Computed values

Q: What does r2SCAN (on a learned potential's structures, which DFT didn't relax again where its forces were small, with any size correction from that potential's own relaxations) give for HfSi2O6 (C2/c)?
A: The migration barrier for interstitial Cu along the easiest path is 0.45 eV.

Q: What does r2SCAN give for Cd15AuO8Te8 (P1)?
A: The volume is 23.9 Å³/atom.